Calculated properties

r2SCAN run on melt-quenched amorphous InGaZnO₄ (quench rate 270 K/ps), O atom (bonded to 2 In, 1 Ga and 1 Zn; to 2 In and 1 Zn without the defect; 3.31 Å from the defect) at interstitial H (charge -1; as a hydroxyl; nearest metals Zn at 2.4 Å, Zn at 2.4 Å, In at 2.5 Å, Ga at 2.6 Å and In at 2.6 Å) (remark: such values missed their lab check; a learned potential made the glass; metals trap two of the electrons, and in HSE06 such forms are almost never as stable as charge +1) finished: ¹⁷O quadrupole coupling C_Q (eQV_zz/h) = -1.23 MHz, EFG asymmetry parameter η = 0.72
transition-state theory on r²SCAN+rVV10 run on a-HfO₂ slab with 6.7 surface OH per nm², trichloro(cyclopentadienyl)hafnium adsorbed on a full inhibitor layer of bis(dimethylamino)dimethylsilane (bound by SiMe2(NMe2)2 + H* → SiC4H12N* + C2H7N; 1.7 per nm²), 1.19 nm² cell, gas at 10 Pa (remark: not checked against measurements; one patch of a glass that a learned potential made; with estimated vibrations) finished: log10 θeq of the intact molecule at 250 °C, neglecting reactions = -9.4
r²SCAN ΔSCF on r²SCAN+rVV10 geometries run on SiO₂(101) (α-cristobalite, single SiOH: 4.9 nm⁻²), C atom (in C4H9Cl2HfO; bonded to O and 3 C) of the adsorbed product of the step O-HfCl3* + tBuOH → O-HfCl2(OtBu)* + HCl (earlier: HfCl4 binds at O-H and loses Cl as HCl), coverage 0.61 per nm² (remark: its lab check passed, but had no case like this; the product may have lower forms) finished: C 1s core-electron binding energy (CEBE) from the adsorbate-free substrate's vacuum level on a scale anchored to one measured line = 292.05 eV
transition-state theory on r²SCAN+rVV10 run on bare (110) face of molybdenum, reaction [C4H7O]* + Mo(CO)6 → [C4H7O]Mo(CO)5* + CO at a full inhibitor layer of butanal (bound by butanal → C4H7O* + ½ H2; 5.9 per nm²), less one molecule per cell,, 1.54 nm² cell, gas at 10 Pa (remark: not checked against measurements; a higher saddle may lie on the way; an unconfirmed saddle; with estimated vibrations) finished: log10(A / s⁻¹) for the reaction from the adsorbed state at 250 °C = 9.0, lg(k/s⁻¹) for the reaction starting from the adsorbed state, 250 °C = -16.3
transition-state theory on rev-vdW-DF2//r²SCAN+rVV10 run on W(110) + (2×1)-O(3-fold hollow) at θ = 1/2, HfCl4 adsorbed, 1.13 nm² cell (remark: not checked against measurements) finished: Arrhenius activation energy Ea,des for desorption of the intact molecule, T = 250 °C = 1.65 eV, log10 of the first-order rate constant for molecular desorption in s⁻¹ at 150 °C = -2.5, log10 of the first-order rate constant for molecular desorption in s⁻¹ at 250 °C = 1.3, log10 of the first-order rate constant for molecular desorption in s⁻¹ at 350 °C = 3.8, log10 of the first-order rate constant for molecular desorption in s⁻¹ at 450 °C = 5.6
r2SCAN run on zinc-blende cadmium telluride (F-43m, no. 216), H-As pair (Hᵢ–As_Te), charge 0, C3v symmetry, atom: the defect's H, with 1 As and 1 Cd as neighbours finished: Einstein frequency along the stiffest axis (all other atoms fixed) = 2054 1/cm, Einstein wavenumber along the intermediate principal axis (all other atoms fixed) = 420 1/cm, single-atom vibrational frequency in the softest direction with all other atoms frozen = 420 1/cm
optB88-vdW//r²SCAN+rVV10 run on bare (111) face of copper, tetrakis(dimethylamido)hafnium adsorbed on a full inhibitor layer of ethanol (bound by EtOH → C2H5O* + ½ H2; 4.7 per nm²), less one molecule per cell,, 1.48 nm² cell (remark: not checked against measurements; the inhibitors move aside, over an unknown barrier) finished: E_ads of the molecule (negative = bound) = -1.00 eV
r²SCAN+rVV10//rev-vdW-DF2 run on Si(CH3)3(N(C(CH3)(NCH(CH3)2))(CH(CH3)2)) adsorbed on Co(0001) (remark: the same calculation in rev-vdW-DF2 missed its lab check) finished: surface binding energy of the adsorbate, Eb (negative if bound) = -1.17 eV, formation energy referenced to gas-phase CH₄, NH₃, SiH₄ and H₂ = 7.06 eV
ωB97M-V//ωB97X-D3(BJ) run on gas-phase dissociative electron attachment e⁻ + PO(OMe)2 → PO(OMe)⁻ + OCH3 (remark: not checked against measurements) finished: thermochemical onset at 0 K = 1.51 eV
r2SCAN run on silicon (Fd-3m, no. 227), ordered alloy formed by replacing 1 out of every 16 Si atoms with In, neutral Si15In cell of symmetry F-43m, in tension along [111], other stresses relaxed finished: tensile stress (true) at 1% extension = 1.21 GPa, tensile stress (true) at 2.5% extension = 3.13 GPa, tensile stress (true) at 5% extension = 6.70 GPa, tensile stress (true) at 7.5% extension = 10.2 GPa, tensile stress (true) at 10% extension = 13.4 GPa, tensile stress (true) at 12.5% extension = 16.0 GPa
r2SCAN run on amorphous In-Ga-Zn-O (In:Ga:Zn = 3:2:1), O atom (bonded to 2 In and 1 Ga; 3.09 Å from the defect) at an O vacancy (charge 0; the missing O was bonded to 2 In, 1 Ga and 1 Zn; nearest metals Zn at 1.7 Å, Ga at 1.7 Å, In at 2.6 Å, In at 3.0 Å and In at 3.7 Å) (remark: not checked against measurements; a learned potential made the glass; with the core hole its sign may differ) finished: initial-state oxygen 1s core-electron binding energy minus its mean value in the film without defects = 0.25 eV, change in the atom's initial-state O 1s binding energy on introducing the defect = 0.11 eV
RPBE//rev-vdW-DF2 run on *SiI₃ → *SiI₂ + *I on TaSi₂(10-12) (Si-terminated) finished: reaction barrier measured from the adsorbed reactant = 0.10 eV